[r2SCAN with HSE06 band edges] Hf2(CN2)N2 in P-3m1, Si on N's site, site 2c at 0 0 0.15 (remark: further charges may be stable): ZPL (h⁺ capture at q = -1) = 2.19 eV, relaxation energy for hole capture in charge state -1 = 0.96 eV, average vibrational quantum for hole capture by a center of charge -1 = 51 meV, crossing-point barrier for nonradiative multiphonon hole capture by the center in charge state -1 = 0.39 eV, PL band maximum ħω_max for radiative capture of a VBM hole in charge state -1 = 1.23 eV, full width at half maximum of the emission band at 300 K for hole capture at charge -1 = 0.60 eV
[HSE06] 4H-silicon carbide, N_C-N_i: (2+/+) CTL above the VBM = 0.45 eV, (2+/+) CTL below the CBM = 2.69 eV, (+/0) CTL above the VBM = 0.75 eV, (+/0) CTL below the CBM = 2.39 eV
[r2SCAN with HSE06 band edges] B1 aluminum nitride, Tm_Al center, in the growth that favours it most: ΔEf(q = 0) with the Fermi energy at the VBM = 2.84 eV, ΔEf(q = -1) with the Fermi energy at the VBM = 8.67 eV, ΔEf(q = -2) with the Fermi energy at the VBM = 14.98 eV, ΔEf(q = -3) with the Fermi energy at the VBM = 21.47 eV
[r2SCAN with HSE06 band edges] α-aluminum oxide, Va_O center, in the growth that favours it most: defect formation enthalpy with the Fermi energy at midgap = 1.81 eV
[DD-RSH-CAM] LaV3O9 in P21/m, Mo on V's site, site 4f at 0.44 0.57 0.3: (+/0) CTL above the VBM = 3.62 eV, (+/0) CTL below the CBM = 2.05 eV
[r2SCAN+rVV10 with HSE06 band edges] CsNiCl3-type cesium cadmium bromide, Va_Cs center (remark: further charges may be stable): (0/−) CTL above the VBM = 0.84 eV, (0/−) CTL below the CBM = 3.28 eV
[r²SCAN] Cs2KRh(CN)6 in P21/c, (001) surface, ending in N over half a plane of Cs and C, from the bulk band edges: ionization potential (IP) = 6.86 eV
[r²SCAN] Ca5Al2Si3O14 in C2/c, no. 15, (010) surface plane, top layer 2 O (out of 8 O), then 6 O (out of 8 O) and Ca: calculated surface band gap = 4.71 eV
[r²SCAN] Ca2Rh4ZnGa3 in P-4m2, (001) surface, ending in Ca over Rh: WF = 2.80 eV
[r²SCAN] Y3Ni6Ga2 in Im-3m, no. 229, (110) surface plane, top layer Y2Ni2Ga2, then 2 Y: WF = 3.63 eV
[r²SCAN] Mg2ZnIn in P4/mmm, no. 123, (001) surface plane, top layer half a layer of In, then Mg: outward displacement of the outermost In atoms relative to the slab centre = -0.24 Å
[DD-RSH-CAM] ordered Sn0.5Ge0.5O2 in I41md, no. 109, Ge_Sn center: (2+/+) CTL above the VBM = 0.48 eV, (2+/+) CTL below the CBM = 3.88 eV, (+/0) CTL above the VBM = 1.26 eV, (+/0) CTL below the CBM = 3.10 eV